tetragonal Ge2HfO8Zr [I-4] / PBE / CBM effective mass: 0.82 m_0